1. α-Al2O3 (R-3c), Zn on Al's site next to a vacancy of O, in its lowest form at each charge: DFT-HSE06 (remark: not checked against measurements) charge-state -1 relaxation volume, Fermi level pinned to the valence band edge 3.0 Å³, trace of the relaxation volume tensor for q = -1, E_F at the CBM -5.2 Å³, strain derivative of the defect formation energy, dE_f/dε, for biaxial tension in the (001) plane, q = -1, E_F at the VBM -142 meV/%, dE_f/dε for uniaxial stress ∥ [100] (ε > 0 in tension, q = -1, E_F = E_VBM, min. over orientations) -81 meV/%, formation energy change per unit tensile strain under [100] uniaxial stress, highest value over orientations, q = -1, E_F at the valence band maximum -14 meV/%
2. gaseous SiHFBr2, name: dibromofluorosilane: binary-encounter-Bethe (BEB) theory on G0W0 levels//ωB97X-D3(BJ) (remark: not checked against measurements) total electron ionization cross section at 12 eV 0.195 Å², total electron ionization cross section at 15 eV 1.81 Å², total electron ionization cross section at 20 eV 4.65 Å², total electron ionization cross section at 30 eV 8.53 Å², total electron ionization cross section at 50 eV 11.5 Å², total electron ionization cross section at 70 eV 12.0 Å²
3. one He atom on free-standing monolayer 1H-WS2 with a vacancy of one W and three of its S neighbours (cut from the upper face): RPBE-D3(0) on r²SCAN+rVV10 geometries (remark: r2SCAN+rVV10 missed its lab check on the few such cases measured; the defect has reconstructed, with an atom moved to another site; partly strain, at r2SCAN+rVV10's lattice constant) permeation transition-state energy relative to the gas phase 1.92 eV, barrier to pass through the sheet from the upper-side physisorption well 1.95 eV
4. parallel-plate capacitor of wurtzite-type AlN(0001) with both Pt(111) plates grounded, 8 cation planes thick, fcc Pt strained to fit the film, abrupt single-domain model, with 1 N removed and 1 O added for each outermost cation at its top interface, polarized toward the top interface, at the interface that the polarization points away from: r²SCAN+rVV10 (remark: not checked against measurements; an electrode reconstructed) interplanar distance from the film's interfacial cation layer to the nearest electrode plane 2.62 Å, buckling Δz of the first electrode plane 0.35 Å, areal Bader charge density of the nearer half of the electrode 1.04 e/nm², mean Bader charge on the outermost nitrogen atoms of the film -1.97 e, maximum N–cation rumpling at the film's termination (positive for N outward) 0.49 Å
5. ZrO2, polar orthorhombic phase (Pca21), lattice-matched to the polar phase's (101) plane under +3% biaxial strain, in its own preferred orientation by energy: DFT (LDA) (remark: not checked against measurements) theoretical band gap E_g 3.74 eV
6. bare Co(0001), reaction Cu(acac)2 → Cu(acac)* + acac* (dissociative adsorption), 0.84 nm² cell: r²SCAN+rVV10 (remark: not checked against measurements; a bond of the adsorbed molecule has already changed) adsorption energy before reaction (negative if bound) -2.45 eV
7. SiO2 (amorphous, OH coverage 4.1 nm⁻²), reaction O-H* + O-Pd(hfac)* → (O)2Pd* + Hhfac (later ligand exchange; following O-H* + Pd(hfac)2 → O-Pd(hfac)* + Hhfac; the grafted Pd is bonded to one O and one OH of the surface), in-plane supercell area of 1.45 nm²: RPBE//r²SCAN+rVV10 (remark: not checked against measurements; one patch of a glass that a learned potential made) energy of reaction to the separated products at the best site found 1.53 eV
8. Ru(0001) bearing 4.0 terrace O per nm², etch step *RuO3 + *O → RuO4(g) (the Ru is an adatom, and takes O from the terrace), surface area of 1.01 nm² per cell: r²SCAN+rVV10 (remark: a structure isn't fully relaxed; other bonds change too; the saddle may be that of another motion) ZPE correction to E_a -0.02 eV
9. the reaction CH3CH2OH* → CH3CH2O* + H* on Mo(110) precovered with 2.3 (EtCp) per nm², 1.75 nm² cell: harmonic transition-state theory on optB88-vdW//rev-vdW-DF2 (remark: the same calculation in rev-vdW-DF2 missed its lab check on clean surfaces' barriers; any barrier to entering the layer is left out) decadic logarithm of the reactive sticking coefficient at 300 °C in the absence of blocking by the layer -0.1
10. pristine Cu(110), ordered monolayer of the phosphonic acid C6H7O3P (R-PO(OH)2 → RPO3H* + ½ H2, R = phenyl), 2-molecule cell, 3.19 molecules/nm²: BEEF-vdW on rev-vdW-DF2 geometries (remark: this kind of calculation missed its lab check; such changes were mostly too negative; a thicker slab binds a little more weakly) ΔWF upon coating -1.04 eV
11. near-interfacial O_i defect in an a-HfO2/a-Al2O3 stack, 5.1 Å from interface 2 in a-Al2O3, bonded to 2 O for q = +2 and to 3 Al for q = -2: DFT-r2SCAN (remark: one site in one model; the defect moves or rebonds away from this site; its depth differs with its charge; the same calculation in HSE06 missed its lab check) effective correlation energy U_eff at charge state +1 -0.44 eV, effective correlation energy U_eff at charge state 0 1.36 eV
12. 4H-SiC (P63mc), F on C's site next to Mg on Si's site, in its lowest form at each charge: DFT-r2SCAN (remark: not checked against measurements) P_min (q = -1, E_F at VBM), lowest principal value of the elastic dipole tensor P_ij (P > 0 for expansion) 0.7 eV, intermediate principal double-force moment of the defect (elastic dipole, positive = expansive), charge -1, Fermi level at the top of the valence band 9.8 eV, largest elastic dipole eigenvalue at charge -1, Fermi energy at the valence-band maximum (positive if the lattice expands) 34.0 eV
13. amorphous mixed oxide of indium, gallium and zinc in the atomic proportions 3:2:1, O atom (bonded to 1 In and 2 Ga; 2.64 Å from the defect) at an O vacancy holding one H (charge +1; as H on metal; the missing O was bonded to 1 In, 2 Ga and 1 Zn; nearest metals Ga at 1.8 Å, In at 2.0 Å, Ga at 2.6 Å, Zn at 3.1 Å and Ga at 3.2 Å): DFT-r2SCAN (remark: not checked against measurements; a learned potential made the glass; without the cell's charged background, about 0.2 eV higher per unit of positive charge; with the core hole its sign may differ) O 1s BE shift (initial state only) vs. mean O BE of the defect-free film 0.35 eV, ΔE_B(O 1s, initial state) with respect to the same site in the defect-free cell 0.04 eV
14. tetragonal rutile SnO2, Os-for-Sn substitution, total spin moment of 3 μB in the +1 charge state and 2 μB in the 0 charge state: DFT-r2SCAN (remark: such energies were too low in their lab check) vertical optical ionization energy, electron to the conduction band, initial charge state 0 0.96 eV, vertical emission energy for radiative hole capture at charge state 0 0.82 eV
15. gas-phase proton-transfer reaction SiH2ClN(CH3)2 + HCl → SiHCl2N(CH3)2 + H2: ωB97M-V//ωB97X-D3(BJ) Eckart transmission coefficient for the highest-energy transition state at 100 °C 1.4, Eckart transmission coefficient for the highest-energy transition state at 200 °C 1.2, Eckart transmission coefficient for the highest-energy transition state at 300 °C 1.1, Eckart transmission coefficient for the highest-energy transition state at 400 °C 1.1
16. a-InZnO (In:Zn = 5:1), 13 O atoms (those within 4 Å of the defect) at an O vacancy (charge +2; the missing O was bonded to 4 In; nearest metals In at 1.8 Å, In at 2.4 Å, In at 2.9 Å, In at 3.0 Å and Zn at 3.2 Å): DFT-r2SCAN (remark: not checked against measurements; a learned potential made the glass; without the cell's charged background, about 0.2 eV higher per unit of positive charge) mean O 1s binding energy shift in the initial-state approximation, relative to the same atoms without the defect 0.20 eV
17. ZnF2(110), ligand transfer F* + Hacac → acac* + HF, which hands acac to a top Zn atom (originally bonded to 5 F), surface area of 1.65 nm² per cell: r²SCAN+rVV10 (remark: this method missed its lab check on barriers; a lower path may exist; the product has a lower form) effective barrier including desorption, defined as the largest rise from any state to a later state 1.93 eV
18. hexafluoroacetylacetone (enol) adsorbed on fluorinated bixbyite In2O3(111), with 3.4 bridging F per nm², undissociated, 0.56 molecules/nm²: HSE06-D3//r²SCAN+rVV10 (remark: not checked against measurements; at best metastable, as a reacted form is lower in r2SCAN+rVV10; a bond of the surface opens) adsorption energy (negative if bound) -1.47 eV
19. beta-Ga2O3, O-site vacancy paired with a Hf-for-Ga substitution, on the 6-fold O-coordinated Ga site (mean Ga–O 2.00 Å) and the 4-fold Ga-coordinated O site (mean O–Ga 2.01 Å), magnetic moment 1 μB in the +2 charge state and 0 μB in the +1 state, metastable configuration for charges +2 and +1: DFT-r2SCAN (remark: one charge is never the lowest (negative U); the pair isn't bound at some charges; such energies were too low in their lab check) vertical transition energy for radiative electron capture, initial charge state +2 0.48 eV, vertical optical ionization energy, electron to the conduction band, initial charge state +1 2.70 eV
20. hydroxylated wurtzite ZnO(0001), with 5.6 bridging OH per nm², C atom (in C4H12InN2; bonded to 3 H and N; C-N 1.44 Å; one of 2 alike) of the adsorbed product of the step O-H* + In(NMe2)3 → O-In(NMe2)2* + HNMe2, coverage 0.92 per nm²: HSE06 ΔSCF on r²SCAN+rVV10 geometries (remark: not checked against measurements; the slab has an unscreened polarization field; the product may have lower forms) core-level C 1s binding-energy shift (relative to C bonded to 3 H and N in gaseous In(NMe2)3) -2.56 eV
21. a Si dangling bond (backed by one Ge, one O and one Si) near the interface of HfO2/SiO2 on Si0.5Ge0.5(001) strained to Si, 0.4 Å into the Si0.5Ge0.5 from interface 4, the lower (001) face of Si0.5Ge0.5 against SiO2, total charge 0, reaction: Si-H + H′2 → Si-H′ + HH′: RPBE + transition-state theory with a kT/h prefactor (remark: one path at one site in one model; the same calculation in HSE06 missed its lab check) log10 of the ZPE-corrected forward rate constant in s⁻¹ at 125 °C -15.7, log10 of the ZPE-corrected forward rate constant in s⁻¹ at 400 °C -3.8
22. gaseous Ge(OMe)2, name: dimethoxogermanium: G0W0@ωB97X-D3(BJ)//ωB97X-D3(BJ) (remark: not checked against measurements) vertical ionization energy from occupied level 12 (counted from the HOMO, degenerate levels as one) 22.2 eV, vertical ionization energy from occupied level 13 (counted from the HOMO, degenerate levels as one) 30.5 eV
23. F/AlN(0001) at θ = 0.75 F per surface Al, surface Al atom (bonded to 3 N, and to N of the adsorbate; 1.6 Å below the adsorbate-free surface's top heavy atom; one of 2 alike) beside intact adsorbed Hf(NMe2)4, 1.00 nm⁻² coverage: r²SCAN on r²SCAN+rVV10 geometries (remark: the slab has an unscreened polarization field; partly dissociated, with a bond stretched by over 18%; a bond of the surface opens) Bader charge on Al in the ground state 2.40 e, Bader charge on core-ionised Al, counting the hole's positive charge 2.60 e
24. Ge (Fd-3m), ordered alloy with Pb on 1 of 16 Ge sites, neutral Ge15Pb cell of symmetry F-43m, in shear on (111) along [11-2], other stresses relaxed: DFT-r2SCAN length of the most stretched Ge–Pb bond at 17.5% shear strain 2.660 Å, length of the most stretched Ge–Pb bond at 21% shear strain 2.674 Å, length of the most stretched Ge–Pb bond at 24.5% shear strain 2.698 Å, length of the most stretched Ge–Pb bond at 28% shear strain 2.719 Å, length of the most stretched Ge–Pb bond at 31.5% shear strain 2.738 Å, length of the most stretched Ge–Pb bond at 35% shear strain 2.763 Å
25. gas-phase reaction [Zr(SiH3)4]2 → 2 Zr(SiH3)4: a collision-limit estimate on CCSD(T)//PBE0-D3(BJ) (remark: not checked against measurements; a species has a lower, rearranged form) log10(k∞,max/s⁻¹) at 200 °C -24.6, log10(k∞,max/s⁻¹) at 300 °C -16.1, log10(k∞,max/s⁻¹) at 400 °C -10.2
26. amorphous In-Zn oxide (In:Zn = 1:2), O atom (bonded to 1 In and 3 Zn; 3.40 Å from the defect) at interstitial H (charge +1; as a hydroxyl; nearest metals Zn at 2.4 Å, Zn at 2.4 Å, Zn at 2.5 Å, Zn at 2.6 Å and In at 2.8 Å): HSE06 on r²SCAN geometries (remark: such values missed their lab check; a learned potential made the glass) ¹⁷O quadrupolar coupling constant C_Q 1.51 MHz
27. Si-I, Ga on a lattice site paired with Ga on a lattice site, total spin moment of 0 μB in the 0 charge state and 1 μB in the -1 charge state: DFT-r2SCAN (remark: from an extrapolated curve; such barriers missed their lab check, and real ones can be far lower) ΔE_b for electron capture, q = 0 (classical, from potential energy curves along the configuration coordinate) 0.06 eV
28. bare bixbyite Y2O3(111), ligand transfer O* + NbCl5 → O-NbCl4* + Cl*, which hands Cl to a top Y atom (originally bonded to 5 O), 1.94 nm² cell: HSE06-D3(BJ)//r²SCAN+rVV10 (remark: not checked against measurements) adsorption energy before reaction (negative if bound) -4.42 eV
29. wurtzite GaN (P6_3mc, #186), Zn-for-Ga substitution paired with a Be-for-Ga substitution, charge -1, spin 1/2, about C1 symmetry, nucleus: Ga with 4 N at 1.94 to 1.95 Å, 1.95 Å from the atom with the most spin: PBEsol on HSE06 geometries (remark: the isotropic part lacks core polarization) ⁶⁹Ga isotropic hyperfine coupling -70.6 MHz, axial hyperfine coupling constant b of ⁶⁹Ga (with A∥ = a + 2b) -1.66 MHz
30. Si(OH)3–CH3 + HF (aqueous Si–C cleavage, low-k organosilicate cluster model), no further explicit waters, etchant at 1 mol/L, an alternative to the lowest path found, direct path with no adduct: ωB97M-V/C-PCM//B3LYP-D4 (remark: this method missed its lab check) maximum Gibbs energy rise from the reactants or any minimum to a later transition state at 25 °C 172.6 kJ mol⁻¹
31. acidic Si-O hydrolysis of SiF3-OGa(OH)2(H2O) (Ga silicate cluster) with H3O⁺(aq), 3 additional explicit water molecules, 1 M etchant, associative mechanism: ωB97M-V/SMD//B3LYP-D4 (remark: this method missed its lab check; in ωB97M-V/SMD it lies below a neighboring minimum, so is no barrier from that side; includes the metal's uptake of water; the metal may hold too few waters; forms with a further bridge, which can be much lower, were left out) Gibbs free energy of the second transition state (H transfer) relative to the separated reactants at 25 °C 0.6 kJ mol⁻¹
32. (Mg, Sn)-codoped w-GaN with Mg on 16.7% and Sn on 16.7% of cation sites, zero stress, one Ga32Mg8Sn8N48 special quasirandom structure (SQS): DFT-PBEsol (remark: not checked against measurements) thickness-extensional coupling factor squared, k_t² 3.3 %